With PBE+D3, we obtain for the (11-20) face of InAlAsSb (space group R3m) (4.3 Å film) a valence band maximum below the vacuum level of 4.97 eV.

With PW91, we obtain for the (11-20) face of AlBN₂ (space group P3m1) (7.2 Å film) a valence band maximum below the vacuum level of 4.98 eV.

Experiment gives SiO2 (amorphous) an ionisation energy of 9.4 eV. With LDA, we obtain for the (001) face of α-cristobalite silicon(IV) oxide (space group P4₁2₁2) (8.8 Å film) a valence band maximum below the vacuum level of 8.41 eV.

Calculations on the (100) face of Sr₂ZrTiO₆ (space group I4/m) (11.1 Å film) with LDA+U yield a valence band maximum below the vacuum level of 6.20 eV.

With HSE06, we obtain for a freestanding sheet of dithallium oxide (space group R-3m) (2 layers) a valence band maximum below the vacuum level of 5.09 eV.

Calculations on the (010) face of MgZn₂Se₃ (space group Imm2) (18.3 Å film) with PBE yield a valence band maximum below the vacuum level of 6.01 eV.

With revPBE, we obtain for the (10-10) surface of MgCdZnTe3 (space group P63mc) (7.7 Å film) a valence band maximum below the vacuum level of 5.26 eV.

With PBE, we obtain for the (11-20) face of R8 germanium (12.5 Å film, hydrogen-capped) a valence band maximum below the vacuum level of 4.37 eV.

Calculations on the (110) face of germanium(IV) selenide (space group I-42d) (8.5 Å film) with LDA yield a valence band maximum below the vacuum level of 6.29 eV.

Calculations on a freestanding sheet of MnBi₂Te₄ with r2SCAN yield a valence band maximum below the vacuum level of 5.10 eV.

With PBE, we obtain for the (010) face of dicalcium stannate (space group Pbam) (9.7 Å film) a valence band maximum below the vacuum level of 5.10 eV.

Experimentally, ZnTe (F-43m) has an ionisation energy of 5.79 eV. With HSE06@PBE, we obtain for the (11-20) face of wurtzite zinc telluride (4.3 Å film) a valence band maximum below the vacuum level of 6.11 eV.

With LDA, we obtain for a freestanding sheet of GeSb₂Se₄ (space group R3m) (1 layer) (remark: doubtful) a valence band maximum below the vacuum level of 5.12 eV.

Calculations on a freestanding sheet of CdI2-type hafnium(IV) sulfide (2 layers) with PBE+D3(BJ) yield a valence band maximum below the vacuum level of 6.31 eV.

With PBE, we obtain for the (11-20) surface of CSi3 (space group P3m1) (6.8 Å film) a valence band maximum below the vacuum level of 4.69 eV.

With PBE0, we obtain for a sheet of SnSSe (space group P2/m) (2 layers) a valence band maximum below the vacuum level of 6.99 eV.

Calculations on the (0001) face of alpha-quartz beryllium difluoride (space group P3₁21) (10.6 Å film) with revTPSS yield a valence band maximum below the vacuum level of 9.73 eV.

Experimentally, Bi2Te3 (R-3m) has an ionisation energy of 5.3 eV (photoemission threshold). With r2SCAN, we obtain for a freestanding sheet of rhombohedral dibismuth tritelluride (space group R-3m) (1 layer) a valence band maximum below the vacuum level of 5.60 eV.

As measured, SnS2 (P-3m1) has an ionisation energy of 6.44 eV (single crystal, 300 K, slight surface contamination, possible band bending, XPS). With HSE06@PBE, we obtain for the (110) face of stannic sulfide (space group I-42d) (8.7 Å film) a valence band maximum below the vacuum level of 7.36 eV.

Calculations on the (111) surface of antifluorite Mg2Ge (space group Fm-3m) (7.3 Å film) with PW91 yield a valence band maximum below the vacuum level of 3.39 eV.

With HSE06+D3(BJ), we obtain for the (11-20) face of ordered Mg₀.₅Zn₀.₅O (space group P3m1) (8.2 Å film) a valence band maximum below the vacuum level of 6.87 eV.

With HSE06@PBE, we obtain for the (11-20) face of Ba₂OS (space group P3m1) (9.2 Å film) a valence band maximum below the vacuum level of 4.65 eV.

Calculations on a freestanding sheet of cadmium dichloride (space group R-3m) (1 layer) with PBE+D3 yield a valence band maximum below the vacuum level of 7.95 eV.

With PBE, we obtain for the (11-20) surface of Si2CGe (space group P3m1) (6.8 Å film) a valence band maximum below the vacuum level of 4.34 eV.